Relaxed structures from a DFT study of Si on Ga's site at the P core of the Lomer edge dislocation in GaP (F-43m)

They can include metastable forms and reference structures, such as a clean host or a free molecule. Learned potentials proposed many of the starting structures, and made any amorphous part.

The defect in the dipole's cell (Ga279P280Si, net moment 1 μB), relaxed in r2SCAN:
560
Lattice="19.1433 -19.3605 -1.9294 19.1434 19.3605 1.9258 0 0 15.4207" pbc="T T T"
Ga 19.167 -17.3 -0.002
P 17.362 -15.868 -0.002
P 21.183 -15.92 -0.002
Ga 19.654 -11.773 -0.002
Ga 23.492 -11.808 -0.002
Ga 15.905 -11.669 -0.002
Ga 12.141 -11.507 -0.003
P 25.493 -10.462 -0.002
P 21.592 -10.391 -0.002
P 10.201 -10.257 -0.003
P 14.074 -10.26 -0.002
P 17.818 -10.337 -0.001
Ga 8.295 -6.414 -0.001
Ga 12.121 -6.412 -0.001
Ga 15.875 -6.306 -0.001
Ga 19.597 -6.222 -0.002
Ga 23.456 -6.215 -0.002
Ga 27.384 -6.135 -0.002
Ga 31.324 -6.128 -0.002
P 10.208 -5.16 -0.001
P 6.461 -5.021 -0.001
P 13.958 -5.021 -0.002
P 17.664 -4.838 -0.001
P 21.476 -4.831 -0.002
P 25.363 -4.781 0
P 33.346 -4.769 -0.003
P 29.353 -4.662 -0.002
Ga 9.001 -1.186 -0.001
Ga 11.424 -1.186 -0.002
Ga 5.326 -0.789 0
Ga 15.101 -0.784 -0.005
Ga 1.469 -0.712 0
Ga 18.951 -0.698 -0.019
Ga 22.865 -0.697 0.014
Ga 35.869 -0.668 -0.003
Ga 26.785 -0.588 0.003
Ga 31.916 -0.575 -0.002
P 18.787 -18.647 1.926
Ga 21.395 -14.553 1.926
Ga 17.581 -14.507 1.926
P 23.405 -13.204 1.926
P 19.541 -13.14 1.926
P 15.834 -12.994 1.927
Ga 10.205 -8.964 1.925
Ga 14.068 -8.966 1.926
Ga 17.824 -8.996 1.926
Ga 21.599 -9 1.926
Ga 25.486 -9.03 1.926
P 8.269 -7.708 1.925
P 12.14 -7.704 1.926
P 15.948 -7.623 1.926
P 19.691 -7.591 1.926
P 23.533 -7.617 1.927
P 27.42 -7.57 1.927
Ga 10.211 -3.88 1.927
Ga 6.581 -3.713 1.926
Ga 13.846 -3.71 1.925
Ga 17.484 -3.466 1.918
Ga 21.301 -3.458 1.927
Ga 25.236 -3.396 1.937
Ga 33.477 -3.371 1.925
Ga 29.35 -3.231 1.928
P 8.456 -2.426 1.926
P 11.968 -2.426 1.926
P 4.921 -2.127 1.927
P 15.507 -2.122 1.923
P 23.17 -2.054 1.939
P 19.311 -2.045 1.913
P 35.556 -2.031 1.924
P 27.158 -1.939 1.929
P 31.547 -1.928 1.925
Ga 7.86 1.832 1.927
Ga 12.56 1.832 1.926
Ga 3.885 2.013 1.928
Ga 16.532 2.015 1.926
Ga 20.385 2.073 1.911
Ga 24.177 2.11 1.926
Ga 34.524 2.12 1.924
Ga 27.697 2.571 1.925
Ga 30.997 2.575 1.924
P 10.211 2.983 1.926
P 5.99 3.329 1.927
P 14.429 3.331 1.925
P 18.37 3.45 1.92
P 22.193 3.493 1.925
P 25.753 3.768 1.926
P 32.94 3.772 1.925
P 29.345 4.12 1.925
Ga 8.27 7.412 1.927
Ga 12.148 7.414 1.927
Ga 16.06 7.563 1.928
Ga 19.893 7.604 1.933
Ga 23.636 7.679 1.918
Ga 27.405 7.85 1.923
P 10.209 8.878 1.927
P 14.063 8.909 1.927
P 17.958 8.982 1.928
P 21.735 9.028 1.925
P 25.47 9.09 1.92
Ga 19.966 13.143 1.926
Ga 23.688 13.054 1.925
Ga 16.108 13.156 1.926
P 18.089 14.536 1.926
P 21.902 14.523 1.926
P 17.667 -4.829 3.848
P 20.774 0.715 3.837
Ga 25.485 10.388 3.849
Ga 19.168 -17.301 3.853
P 17.363 -15.868 3.853
P 21.183 -15.92 3.853
Ga 19.655 -11.772 3.854
Ga 23.493 -11.808 3.853
Ga 15.907 -11.668 3.854
Ga 12.145 -11.504 3.855
P 25.494 -10.462 3.853
P 21.593 -10.39 3.853
P 10.205 -10.254 3.855
P 14.077 -10.257 3.855
P 17.82 -10.335 3.854
Ga 8.294 -6.418 3.854
Ga 12.122 -6.412 3.853
Ga 15.878 -6.301 3.851
Ga 19.597 -6.22 3.854
Ga 23.456 -6.215 3.856
Ga 27.386 -6.139 3.86
Ga 31.322 -6.128 3.854
P 10.207 -5.162 3.854
P 6.462 -5.022 3.854
P 13.958 -5.02 3.852
P 21.476 -4.83 3.856
P 25.367 -4.787 3.863
P 33.344 -4.768 3.852
P 29.353 -4.662 3.855
Ga 8.999 -1.187 3.854
Ga 11.421 -1.188 3.854
Ga 5.326 -0.789 3.855
Ga 15.094 -0.787 3.852
Ga 1.469 -0.712 3.855
Ga 18.95 -0.711 3.851
Ga 22.836 -0.676 3.85
Ga 35.87 -0.668 3.852
Ga 26.784 -0.582 3.852
Ga 31.917 -0.576 3.852
P 7.427 0.515 3.854
P 12.992 0.516 3.854
P 3.52 0.667 3.855
P 16.9 0.67 3.853
P 24.659 0.781 3.854
P 34.043 0.786 3.852
P 28.229 1.291 3.853
P 30.469 1.294 3.852
Ga 10.21 4.449 3.854
Ga 6.151 4.713 3.855
Ga 14.265 4.715 3.853
Ga 18.159 4.814 3.853
Ga 21.968 4.855 3.855
Ga 25.655 5.09 3.854
Ga 33.04 5.094 3.852
Ga 29.348 5.367 3.853
P 8.249 5.966 3.854
P 12.17 5.967 3.853
P 16.151 6.162 3.852
P 20.012 6.226 3.852
P 23.717 6.364 3.852
P 27.414 6.571 3.853
P 31.28 6.573 3.853
Ga 10.21 10.322 3.855
Ga 14.072 10.338 3.855
Ga 17.957 10.37 3.855
Ga 21.735 10.368 3.853
P 23.612 11.738 3.852
P 12.14 11.797 3.855
P 16.025 11.753 3.855
P 19.868 11.774 3.853
Ga 18.273 15.912 3.853
Ga 22.095 15.88 3.853
P 20.275 17.298 3.853
P 18.787 -18.647 5.781
Ga 21.395 -14.553 5.781
Ga 17.581 -14.507 5.781
P 23.405 -13.204 5.781
P 19.541 -13.14 5.781
P 15.834 -12.994 5.782
Ga 10.207 -8.963 5.784
Ga 14.071 -8.961 5.782
Ga 17.823 -8.994 5.782
Ga 21.599 -9.001 5.781
Ga 25.488 -9.032 5.781
P 8.27 -7.707 5.784
P 12.141 -7.702 5.782
P 15.951 -7.616 5.782
P 19.691 -7.59 5.782
P 23.534 -7.62 5.782
P 27.426 -7.578 5.782
Ga 10.209 -3.881 5.781
Ga 6.579 -3.714 5.782
Ga 13.841 -3.713 5.781
Ga 17.471 -3.477 5.781
Ga 21.29 -3.454 5.782
Ga 25.228 -3.378 5.782
Ga 33.478 -3.371 5.78
Ga 29.351 -3.228 5.781
P 8.454 -2.426 5.782
P 11.965 -2.428 5.781
P 4.92 -2.127 5.782
P 15.5 -2.125 5.781
P 19.291 -2.058 5.781
P 23.146 -2.033 5.783
P 35.556 -2.031 5.779
P 27.153 -1.93 5.782
P 31.548 -1.927 5.78
Ga 7.859 1.832 5.782
Ga 12.557 1.833 5.781
Ga 3.885 2.013 5.783
Ga 16.53 2.017 5.78
Ga 20.385 2.059 5.78
Ga 24.168 2.114 5.781
Ga 34.524 2.12 5.779
Ga 27.696 2.571 5.78
Ga 30.998 2.575 5.781
P 10.209 2.983 5.782
P 5.989 3.329 5.782
P 14.426 3.332 5.781
P 18.373 3.445 5.779
P 22.188 3.492 5.781
P 25.752 3.767 5.781
P 32.941 3.772 5.78
P 29.346 4.119 5.78
Ga 8.271 7.411 5.782
Ga 12.149 7.413 5.78
Ga 16.065 7.558 5.779
Ga 19.9 7.594 5.779
Ga 23.647 7.69 5.78
Ga 27.41 7.854 5.781
P 10.21 8.876 5.781
P 14.067 8.904 5.78
P 17.964 8.976 5.78
P 21.737 9.027 5.78
P 25.478 9.099 5.781
Ga 19.967 13.143 5.78
Ga 23.689 13.053 5.78
Ga 16.107 13.158 5.781
P 18.089 14.537 5.781
P 21.902 14.522 5.78
Ga 19.167 -17.301 7.709
P 17.362 -15.868 7.709
P 21.182 -15.92 7.708
Ga 19.654 -11.772 7.709
Ga 23.492 -11.808 7.709
Ga 15.905 -11.669 7.71
Ga 12.142 -11.506 7.711
P 25.493 -10.463 7.709
P 21.592 -10.391 7.709
P 10.201 -10.257 7.711
P 14.074 -10.259 7.709
P 17.818 -10.336 7.709
Ga 8.296 -6.414 7.71
Ga 12.122 -6.411 7.71
Ga 15.879 -6.3 7.712
Ga 19.596 -6.22 7.709
Ga 23.455 -6.214 7.707
Ga 27.385 -6.138 7.704
Ga 31.324 -6.129 7.706
P 10.208 -5.159 7.71
P 6.462 -5.021 7.71
P 13.959 -5.019 7.711
P 17.667 -4.828 7.714
P 21.475 -4.829 7.709
P 25.365 -4.784 7.703
P 33.346 -4.769 7.707
P 29.354 -4.663 7.706
Ga 8.999 -1.188 7.709
Ga 11.421 -1.188 7.709
Ga 5.325 -0.789 7.71
Ga 15.093 -0.787 7.709
Ga 1.469 -0.712 7.71
Ga 18.948 -0.71 7.711
Ga 22.834 -0.674 7.715
Ga 35.87 -0.668 7.707
Ga 26.781 -0.581 7.711
Ga 31.917 -0.575 7.708
P 7.427 0.515 7.71
P 12.992 0.516 7.708
P 3.52 0.667 7.71
P 16.899 0.67 7.707
P 20.772 0.717 7.726
P 24.656 0.782 7.709
P 34.043 0.786 7.707
P 28.228 1.291 7.708
P 30.468 1.294 7.709
Ga 10.209 4.449 7.709
Ga 6.151 4.713 7.71
Ga 14.264 4.716 7.708
Ga 18.158 4.815 7.704
Ga 21.968 4.855 7.705
Ga 25.655 5.09 7.707
Ga 33.04 5.094 7.708
Ga 29.347 5.367 7.708
P 8.249 5.966 7.71
P 12.168 5.968 7.709
P 16.15 6.163 7.708
P 20.012 6.227 7.707
P 23.717 6.364 7.709
P 27.413 6.571 7.708
P 31.28 6.572 7.708
Ga 10.213 10.317 7.71
Ga 14.072 10.338 7.707
Ga 17.957 10.37 7.705
Ga 21.735 10.369 7.707
Ga 25.486 10.388 7.712
P 23.612 11.738 7.708
P 12.141 11.795 7.708
P 16.025 11.753 7.707
P 19.868 11.774 7.707
Ga 18.273 15.911 7.708
Ga 22.094 15.88 7.708
P 20.274 17.298 7.708
P 18.786 -18.647 9.636
Ga 21.394 -14.554 9.636
Ga 17.578 -14.507 9.636
P 23.405 -13.204 9.636
P 19.539 -13.14 9.636
P 15.83 -12.995 9.637
Ga 10.205 -8.963 9.637
Ga 14.068 -8.965 9.636
Ga 17.823 -8.996 9.637
Ga 21.599 -9 9.636
Ga 25.486 -9.03 9.636
P 8.27 -7.705 9.637
P 12.14 -7.703 9.637
P 15.948 -7.622 9.636
P 19.691 -7.591 9.636
P 23.532 -7.617 9.636
P 27.42 -7.57 9.636
Ga 10.211 -3.879 9.637
Ga 6.58 -3.713 9.637
Ga 13.845 -3.71 9.638
Ga 17.482 -3.466 9.644
Ga 21.298 -3.457 9.637
Ga 25.234 -3.392 9.63
Ga 33.478 -3.371 9.635
Ga 29.351 -3.231 9.634
P 8.455 -2.426 9.637
P 11.968 -2.425 9.638
P 4.92 -2.126 9.638
P 15.506 -2.121 9.638
P 19.308 -2.044 9.649
P 23.163 -2.048 9.631
P 35.556 -2.031 9.635
P 27.157 -1.938 9.633
P 31.548 -1.928 9.635
Ga 7.86 1.832 9.637
Ga 12.558 1.833 9.636
Ga 3.885 2.013 9.638
Ga 16.529 2.016 9.633
Ga 24.175 2.111 9.636
Ga 34.524 2.12 9.635
Ga 27.696 2.571 9.636
Ga 30.997 2.575 9.637
P 10.21 2.983 9.637
P 5.989 3.329 9.637
P 14.427 3.332 9.636
P 18.367 3.453 9.638
P 22.192 3.495 9.636
P 25.752 3.769 9.636
P 32.94 3.772 9.635
P 29.345 4.119 9.636
Ga 8.27 7.411 9.638
Ga 12.148 7.413 9.637
Ga 16.058 7.566 9.63
Ga 19.892 7.605 9.625
Ga 23.636 7.679 9.643
Ga 27.405 7.85 9.638
P 10.21 8.876 9.639
P 14.062 8.91 9.634
P 17.957 8.983 9.632
P 21.735 9.029 9.635
P 25.469 9.09 9.641
Ga 19.966 13.143 9.635
Ga 23.688 13.054 9.636
Ga 16.108 13.155 9.636
P 18.089 14.536 9.636
P 21.902 14.523 9.636
Ga 20.382 2.077 9.65
Ga 19.164 -17.3 11.564
P 17.358 -15.868 11.564
P 21.181 -15.921 11.564
Ga 19.654 -11.773 11.564
Ga 23.492 -11.808 11.563
Ga 15.905 -11.669 11.564
Ga 12.142 -11.506 11.564
P 25.493 -10.462 11.563
P 21.592 -10.391 11.563
P 10.202 -10.256 11.565
P 14.074 -10.26 11.564
P 17.818 -10.337 11.564
Ga 8.295 -6.414 11.565
Ga 12.121 -6.412 11.564
Ga 15.875 -6.306 11.563
Ga 19.596 -6.222 11.565
Ga 23.455 -6.215 11.565
Ga 27.384 -6.135 11.565
Ga 31.323 -6.128 11.563
P 10.208 -5.16 11.565
P 6.461 -5.021 11.565
P 13.958 -5.021 11.564
P 17.663 -4.838 11.564
P 21.475 -4.831 11.565
P 25.362 -4.781 11.564
P 33.345 -4.769 11.563
P 29.353 -4.661 11.564
Ga 9.001 -1.186 11.565
Ga 11.423 -1.185 11.566
Ga 5.326 -0.789 11.565
Ga 15.099 -0.784 11.566
Ga 1.468 -0.712 11.566
Ga 18.947 -0.699 11.582
Ga 22.864 -0.69 11.558
Ga 35.869 -0.668 11.562
Ga 26.788 -0.588 11.561
Ga 31.916 -0.575 11.563
P 7.428 0.516 11.565
P 12.998 0.517 11.563
P 3.519 0.667 11.566
P 16.907 0.675 11.565
P 20.792 0.736 11.621
P 24.672 0.776 11.558
P 34.041 0.786 11.562
P 28.223 1.29 11.563
P 30.464 1.293 11.563
Ga 10.21 4.449 11.566
Ga 6.151 4.712 11.565
Ga 14.265 4.717 11.563
Ga 18.148 4.837 11.552
Ga 21.926 4.851 11.556
Ga 25.642 5.082 11.568
Ga 33.035 5.093 11.563
Ga 29.339 5.364 11.566
P 8.249 5.965 11.565
P 12.17 5.967 11.565
P 16.142 6.172 11.558
P 19.999 6.244 11.553
P 23.697 6.345 11.575
P 27.402 6.565 11.566
P 31.274 6.57 11.564
Ga 10.209 10.322 11.565
Ga 14.073 10.338 11.563
Ga 17.957 10.369 11.562
Ga 21.733 10.369 11.562
Ga 25.486 10.391 11.564
P 23.611 11.738 11.563
P 12.14 11.796 11.565
P 16.025 11.752 11.564
P 19.867 11.774 11.563
Ga 18.273 15.911 11.564
Ga 22.094 15.88 11.564
P 20.274 17.298 11.564
P 18.786 -18.647 13.491
Ga 21.394 -14.554 13.491
Ga 17.579 -14.507 13.491
P 23.405 -13.204 13.491
P 19.54 -13.14 13.491
P 15.831 -12.995 13.491
Ga 10.205 -8.963 13.492
Ga 14.068 -8.965 13.492
Ga 17.823 -8.996 13.492
Ga 21.599 -9.001 13.491
Ga 25.487 -9.031 13.491
P 8.27 -7.705 13.492
P 12.14 -7.703 13.492
P 15.948 -7.622 13.492
P 19.692 -7.592 13.492
P 23.534 -7.619 13.492
P 27.422 -7.572 13.492
Ga 10.209 -3.879 13.492
Ga 6.58 -3.712 13.492
Ga 13.841 -3.712 13.492
Ga 17.468 -3.483 13.491
Ga 21.295 -3.457 13.492
Ga 25.233 -3.385 13.492
Ga 33.478 -3.371 13.49
Ga 29.353 -3.23 13.492
P 8.455 -2.425 13.492
P 11.966 -2.427 13.492
P 4.92 -2.126 13.493
P 15.502 -2.125 13.491
P 19.29 -2.065 13.492
P 23.157 -2.042 13.494
P 35.557 -2.031 13.49
P 27.155 -1.934 13.492
P 31.548 -1.928 13.491
Ga 7.862 1.832 13.492
Ga 12.581 1.835 13.492
Ga 3.884 2.013 13.493
Ga 16.572 2.028 13.49
Si 20.376 2.013 13.496
Ga 24.134 2.07 13.493
Ga 34.517 2.121 13.49
Ga 27.664 2.56 13.492
Ga 30.982 2.577 13.491
P 10.218 2.984 13.492
P 5.99 3.329 13.493
P 14.456 3.338 13.491
P 22.105 3.446 13.49
P 18.429 3.472 13.484
P 25.707 3.75 13.491
P 32.929 3.771 13.49
P 29.318 4.111 13.491
Ga 8.27 7.411 13.492
Ga 12.148 7.414 13.492
Ga 16.062 7.562 13.49
Ga 19.896 7.601 13.49
Ga 23.641 7.688 13.491
Ga 27.406 7.851 13.491
P 10.209 8.877 13.492
P 14.065 8.907 13.491
P 17.96 8.98 13.491
P 21.735 9.03 13.49
P 25.474 9.096 13.491
Ga 19.966 13.143 13.491
Ga 23.687 13.054 13.491
Ga 16.107 13.156 13.492
P 18.089 14.537 13.491
P 21.901 14.523 13.491
P 7.428 0.516 15.42
P 13 0.516 15.419
P 3.52 0.667 15.421
P 16.911 0.675 15.414
P 20.801 0.731 15.363
P 24.672 0.774 15.425
P 34.042 0.786 15.417
P 28.223 1.288 15.419
P 30.464 1.293 15.419
Ga 10.21 4.449 15.419
Ga 6.151 4.713 15.42
Ga 14.266 4.716 15.419
Ga 18.153 4.832 15.424
Ga 21.93 4.851 15.426
Ga 25.644 5.082 15.414
Ga 33.036 5.093 15.417
Ga 29.339 5.363 15.416
P 8.249 5.966 15.42
P 12.17 5.968 15.419
P 16.146 6.169 15.421
P 20.001 6.242 15.426
P 23.698 6.345 15.406
P 27.403 6.565 15.416
P 31.274 6.569 15.416
Ga 10.21 10.321 15.42
Ga 14.073 10.338 15.419
Ga 17.957 10.369 15.419
Ga 21.733 10.369 15.419
Ga 25.486 10.391 15.418
P 23.611 11.738 15.418
P 12.141 11.795 15.42
P 16.026 11.752 15.419
P 19.867 11.774 15.419
Ga 18.273 15.911 15.419
Ga 22.094 15.88 15.419
P 20.274 17.298 15.419
